Simulation summary

Hg$_{3}$Mg$_{5}$S$_{7}$Se (P3m1), -2% isotropic strain within the (0001) plane | DFT-r2SCAN | electron band mass: 0.21 m0
SrNiSO$_{6}$ (P312) | revTPSS | hole effective mass (harmonic mean over directions): 2.514 m0
CsLiIrCl$_{6}$ (P312) | DFT (LDA) | density of states N(E) averaged over approximately E$_{F}$ ± 0.2 eV: 0.848 states/eV per atom | spin polarization ratio near the Fermi energy: -51.83 % | maximum spin magnetic moment on a single atom: 0.494 μB
Rb$_{2}$ScSbS$_{4}$ (P2/m) | SevenNet-0 (machine-learned potential) | G$_{H}$: 19.58 GPa | Young's modulus E in the Hill approximation: 50.53 GPa | VRH Poisson's ratio: 0.291 | polycrystalline longitudinal elastic wave velocity v$_{l}$: 4.270 km s⁻¹ | polycrystalline shear wave velocity: 2.320 km s⁻¹ | elastic-constant Debye temperature T$_{D}$: 258.2 K
ScIrRu$_{2}$ (P4/mmm) | MACE-MPA-0 (machine-learned potential) | lowest zone-center optical phonon frequency (negative if imaginary): 40.37 cm^-1
Sc2GaSb (Cmcm), -3.6% uniaxial strain along [001], other dimensions held | CHGNet 0.3.0 (machine-learned potential) | energy relative to the unstrained structure: 7.500 meV/atom | σ (uniaxial, tension positive): -3.088 GPa
BaSr$_{3}$Zr$_{4}$O$_{12}$ (P-42m), +1% (001) biaxial strain, out-of-plane dimension fixed | DFT-PBEsol | computed band gap E$_{g}$: 3.5 eV
Mn$_{5}$Co (Cmmm) | DFT (LDA) (remark: doubtful) | volume per atom: 10 Å^3/atom
MoWCo$_{4}$Ni$_{2}$ (Cmmm), +1.2% isotropic strain within the (010) plane | r2SCAN+rVV10 | volume per atom: 11 Å^3/atom
AlSe$_{2}$ (P6$_{3}$/mmc) | rev-vdW-DF2 | E$_{form}$: -0.5 eV atom⁻¹
Al$_{4}$B$_{3}$P$_{3}$As$_{4}$ (R3m) | DFT-r2SCAN | volume per atom: 18 Å^3/atom
IrCo$_{2}$ (Fd-3m) | BEEF-vdW | E$_{form}$: 0.1 eV atom⁻¹